DFT results

The (010) surface of Al4PAs3 [Cm] (6.0 Å film) was studied in GGA-PBE, where its ionization energy equals 5.40 eV.
The (11-20) surface of delafossite AgAlO2 [R-3m] (8.7 Å film) was studied in r²SCAN (remark: doubtful: it includes the strain energy of another functional's geometry), where its γ_surf equals 1.37 J m-2.
Within GGA-PBEsol, the MoGeSi(100) surface [I4mm, #107] (6.5 Å film) is found to have a mean density of states in a window of roughly ±0.2 eV centred on E_F of 0.770 states/eV per atom.
Within GGA-PBE, the Hf₂CSi(100) surface [Pmn2₁, #31] (4.8 Å film) (remark: doubtful: it includes the strain energy of another functional's geometry) is found to have a γ_surf of 2.46 J m-2.